Simulation summary

With scalar-relativistic Hartree-Fock, we obtain for an isolated neutral Ge–Se atom pair (lowest-lying state found, central collision (b = 0), energy in the centre-of-mass frame) (remark: not checked against measurements) a distance of closest approach (at 1000 eV) of 0.596 Å and a distance of closest approach (at 3000 eV) of 0.4146 Å.
With scalar-relativistic r2SCAN, we obtain for an isolated pair of neutral As and Zr atoms (lowest electronic state found, head-on collision, by centre-of-mass energy) (remark: not checked against measurements) a distance of closest approach (at 300 eV) of 0.853 Å, a distance of closest approach (at 1000 eV) of 0.619 Å and a distance of closest approach (at 3000 eV) of 0.4398 Å.
Calculations on an isolated neutral Mn–Co atom pair (lowest-lying state found, central collision (b = 0), energy in the centre-of-mass frame) with scalar-relativistic CCSD(T) (remark: not checked against measurements; less sure, as one determinant describes the pair poorly) yield a distance of closest approach (at 1 eV) of 1.906 Å, a distance of closest approach (at 3 eV) of 1.618 Å and a distance of closest approach (at 10 eV) of 1.353 Å.
Calculations on an isolated neutral Ag–Lu atom pair (lowest-lying state found, central collision (b = 0), energy in the centre-of-mass frame) with scalar-relativistic ωB97M-V (remark: not checked against measurements) yield a distance of closest approach (at 1 eV) of 2.059 Å, a distance of closest approach (at 3 eV) of 1.928 Å, a distance of closest approach (at 10 eV) of 1.702 Å, a distance of closest approach (at 30 eV) of 1.458 Å, a distance of closest approach (at 100 eV) of 1.183 Å and a distance of closest approach (at 300 eV) of 0.948 Å.
With scalar-relativistic LDA, we obtain for an isolated pair of neutral Tc and Sb atoms (lowest electronic state found, head-on collision, by centre-of-mass energy) (remark: not checked against measurements) a distance of closest approach (at 1000 eV) of 0.704 Å and a distance of closest approach (at 3000 eV) of 0.507 Å.
With scalar-relativistic ωB97M-V, we obtain for an isolated neutral Cl–Sn atom pair (lowest-lying state found, central collision (b = 0), energy in the centre-of-mass frame) (remark: not checked against measurements) a distance of closest approach (at 1 eV) of 1.796 Å, a distance of closest approach (at 3 eV) of 1.728 Å, a distance of closest approach (at 10 eV) of 1.581 Å, a distance of closest approach (at 30 eV) of 1.370 Å, a distance of closest approach (at 100 eV) of 1.077 Å and a distance of closest approach (at 300 eV) of 0.819 Å.
With scalar-relativistic CCSD(T), we obtain for an isolated pair of neutral Ti and Pb atoms (lowest electronic state found, head-on collision, by centre-of-mass energy) (remark: not checked against measurements; lacks spin-orbit coupling, which matters here) a distance of closest approach (at 1 eV) of 2.136 Å, a distance of closest approach (at 3 eV) of 1.954 Å, a distance of closest approach (at 30 eV) of 1.472 Å and a distance of closest approach (at 100 eV) of 1.164 Å.
With scalar-relativistic CCSD(T), we obtain for an isolated neutral Se–Sb atom pair (lowest-lying state found, central collision (b = 0), energy in the centre-of-mass frame) (remark: not checked against measurements) a distance of closest approach (at 1 eV) of 1.886 Å, a distance of closest approach (at 3 eV) of 1.815 Å, a distance of closest approach (at 10 eV) of 1.659 Å, a distance of closest approach (at 30 eV) of 1.444 Å, a distance of closest approach (at 100 eV) of 1.160 Å and a distance of closest approach (at 300 eV) of 0.914 Å.
Calculations on an isolated pair of neutral K and Pd atoms (lowest electronic state found, head-on collision, by centre-of-mass energy) with scalar-relativistic r2SCAN (remark: not checked against measurements) yield a distance of closest approach (at 1000 eV) of 0.580 Å and a distance of closest approach (at 3000 eV) of 0.3953 Å.
Calculations on an isolated neutral S–V atom pair (lowest-lying state found, central collision (b = 0), energy in the centre-of-mass frame) with scalar-relativistic MP2 (remark: not checked against measurements) yield a distance of closest approach (at 1 eV) of 1.552 Å, a distance of closest approach (at 3 eV) of 1.495 Å, a distance of closest approach (at 10 eV) of 1.361 Å, a distance of closest approach (at 100 eV) of 0.912 Å, a distance of closest approach (at 300 eV) of 0.696 Å and a distance of closest approach (at 1000 eV) of 0.460 Å.
Calculations on an isolated neutral Mg–Si atom pair (lowest-lying state found, central collision (b = 0), energy in the centre-of-mass frame) with scalar-relativistic CCSD(T) (remark: not checked against measurements) yield a distance of closest approach (at 1 eV) of 1.942 Å, a distance of closest approach (at 3 eV) of 1.775 Å, a distance of closest approach (at 10 eV) of 1.484 Å, a distance of closest approach (at 30 eV) of 1.125 Å, a distance of closest approach (at 100 eV) of 0.809 Å and a distance of closest approach (at 300 eV) of 0.593 Å.
With scalar-relativistic ωB97M-V, we obtain for an isolated neutral K–Ni atom pair (lowest-lying state found, central collision (b = 0), energy in the centre-of-mass frame) (remark: not checked against measurements) a distance of closest approach (at 1 eV) of 1.863 Å, a distance of closest approach (at 3 eV) of 1.628 Å, a distance of closest approach (at 10 eV) of 1.386 Å, a distance of closest approach (at 30 eV) of 1.164 Å, a distance of closest approach (at 100 eV) of 0.906 Å and a distance of closest approach (at 300 eV) of 0.697 Å.
With scalar-relativistic Hartree-Fock, we obtain for an isolated neutral Ne–Tl atom pair (lowest-lying state found, central collision (b = 0), energy in the centre-of-mass frame) (remark: not checked against measurements; lacks spin-orbit coupling, which matters here) a distance of closest approach (at 1 eV) of 2.211 Å, a distance of closest approach (at 3 eV) of 1.887 Å, a distance of closest approach (at 10 eV) of 1.564 Å, a distance of closest approach (at 30 eV) of 1.297 Å and a distance of closest approach (at 100 eV) of 1.015 Å.
Calculations on an isolated neutral Ga–Lu atom pair (lowest-lying state found, central collision (b = 0), energy in the centre-of-mass frame) with scalar-relativistic PBE0 (remark: not checked against measurements) yield a distance of closest approach (at 1 eV) of 2.064 Å, a distance of closest approach (at 3 eV) of 1.926 Å, a distance of closest approach (at 10 eV) of 1.667 Å, a distance of closest approach (at 30 eV) of 1.394 Å, a distance of closest approach (at 100 eV) of 1.112 Å and a distance of closest approach (at 300 eV) of 0.874 Å.
Calculations on an isolated neutral Cl–Tc atom pair (lowest-lying state found, central collision (b = 0), energy in the centre-of-mass frame) with scalar-relativistic PBE0 (remark: not checked against measurements) yield a distance of closest approach (at 1000 eV) of 0.550 Å and a distance of closest approach (at 3000 eV) of 0.3766 Å.
With scalar-relativistic Hartree-Fock, we obtain for an isolated neutral Tc–Ta atom pair (lowest-lying state found, central collision (b = 0), energy in the centre-of-mass frame) (remark: not checked against measurements) a distance of closest approach (at 300 eV) of 0.937 Å, a distance of closest approach (at 1000 eV) of 0.710 Å and a distance of closest approach (at 3000 eV) of 0.524 Å.
Calculations on an isolated neutral K–Pt atom pair (lowest-lying state found, central collision (b = 0), energy in the centre-of-mass frame) with scalar-relativistic PBE0 (remark: not checked against measurements) yield a distance of closest approach (at 300 eV) of 0.851 Å, a distance of closest approach (at 1000 eV) of 0.621 Å and a distance of closest approach (at 3000 eV) of 0.4388 Å.
Calculations on an isolated pair of neutral Be and Lu atoms (lowest electronic state found, head-on collision, by centre-of-mass energy) with scalar-relativistic PBE0 (remark: not checked against measurements) yield a distance of closest approach (at 1000 eV) of 0.3813 Å and a distance of closest approach (at 3000 eV) of 0.2442 Å.
Calculations on an isolated neutral Be–C atom pair (lowest-lying state found, central collision (b = 0), energy in the centre-of-mass frame) with scalar-relativistic MP2 (remark: not checked against measurements) yield a distance of closest approach (at 1 eV) of 1.213 Å, a distance of closest approach (at 3 eV) of 1.131 Å, a distance of closest approach (at 10 eV) of 0.951 Å, a distance of closest approach (at 30 eV) of 0.711 Å, a distance of closest approach (at 100 eV) of 0.4548 Å and a distance of closest approach (at 300 eV) of 0.2929 Å.
With scalar-relativistic ωB97M-V, we obtain for an isolated neutral Ge–Cd atom pair (lowest-lying state found, central collision (b = 0), energy in the centre-of-mass frame) (remark: not checked against measurements) a distance of closest approach (at 1000 eV) of 0.636 Å and a distance of closest approach (at 3000 eV) of 0.4587 Å.
Calculations on an isolated pair of neutral Ga and Xe atoms (lowest electronic state found, head-on collision, by centre-of-mass energy) with scalar-relativistic PBE0 (remark: not checked against measurements) yield a distance of closest approach (at 1000 eV) of 0.656 Å and a distance of closest approach (at 3000 eV) of 0.4654 Å.
With scalar-relativistic Hartree-Fock, we obtain for an isolated neutral F–Pb atom pair (lowest-lying state found, central collision (b = 0), energy in the centre-of-mass frame) (remark: not checked against measurements) a distance of closest approach (at 300 eV) of 0.747 Å, a distance of closest approach (at 1000 eV) of 0.525 Å and a distance of closest approach (at 3000 eV) of 0.3553 Å.
Calculations on an isolated pair of neutral S and Mo atoms (lowest electronic state found, head-on collision, by centre-of-mass energy) with scalar-relativistic ωB97M-V (remark: not checked against measurements) yield a distance of closest approach (at 1000 eV) of 0.538 Å and a distance of closest approach (at 3000 eV) of 0.3668 Å.
With scalar-relativistic Hartree-Fock, we obtain for an isolated pair of neutral In and Os atoms (lowest electronic state found, head-on collision, by centre-of-mass energy) (remark: not checked against measurements; lacks spin-orbit coupling, which matters here) a distance of closest approach (at 1 eV) of 2.244 Å, a distance of closest approach (at 3 eV) of 2.090 Å, a distance of closest approach (at 10 eV) of 1.826 Å, a distance of closest approach (at 30 eV) of 1.558 Å and a distance of closest approach (at 100 eV) of 1.252 Å.